Cu₃MnO₆ (P2₁/c, monoclinic) | r2SCAN+U | bulk modulus: 157 GPa
Ti₂AsSe₆ (C2/m, monoclinic) | r2SCAN+rVV10 | minimum Ti–Se interatomic distance: 2.54 Å | minimum As–Se interatomic distance: 2.60 Å
Ni₄Pt (I4/m, tetragonal) | DFT-r2SCAN | lightness (L*): 87 | redness (a*): 0.00 | CIE 1976 b* coordinate: 0.00 | CIELAB chroma C*: 0.00
GaSnS3 (P21) | r2SCAN+rVV10 | unscreened Drude plasma frequency ħω_p: 1.93 eV | smallest principal value of unscreened ħω_p: 0.67 eV | lowest volume plasmon energy E_p: 0.89 eV | onset of interband transitions: 2.07 eV | photon-energy span of the clear window above the plasmon: 1.18 eV | solar absorptivity of the opaque material: 72 %